Calculated properties

HfO2 (P42/nmc), electrons / HSE06 + spin-orbit coupling / Seebeck coefficient (1e+18 cm⁻³ doping, 900 K) -698 μV/K / Seebeck coefficient (1e+19 cm⁻³ doping, 900 K) -500 μV/K / Seebeck coefficient (1e+20 cm⁻³ doping, 900 K) -308 μV/K / Seebeck coefficient (1e+21 cm⁻³ doping, 900 K) -154 μV/K
MgMo₃S₄ (P1̄, #2), holes / HSE06 + spin-orbit coupling / Seebeck coefficient (1e+18 cm⁻³ doping, 900 K) 764 μV/K / Seebeck coefficient (1e+19 cm⁻³ doping, 900 K) 566 μV/K / Seebeck coefficient (1e+20 cm⁻³ doping, 900 K) 368 μV/K / Seebeck coefficient (1e+21 cm⁻³ doping, 900 K) 175 μV/K
BaO₆V₂ (P3̄1m, #162), holes / HSE06 + spin-orbit coupling / Seebeck coefficient (1e+18 cm⁻³ doping, 900 K) 698 μV/K / Seebeck coefficient (1e+19 cm⁻³ doping, 900 K) 501 μV/K / Seebeck coefficient (1e+20 cm⁻³ doping, 900 K) 310 μV/K / Seebeck coefficient (1e+21 cm⁻³ doping, 900 K) 162 μV/K
GeAs2 (Pbam), holes / HSE06 + spin-orbit coupling / Seebeck coefficient (1e+18 cm⁻³ doping, 900 K) 653 μV/K / Seebeck coefficient (1e+19 cm⁻³ doping, 900 K) 462 μV/K / Seebeck coefficient (1e+20 cm⁻³ doping, 900 K) 266 μV/K / Seebeck coefficient (1e+21 cm⁻³ doping, 900 K) 80 μV/K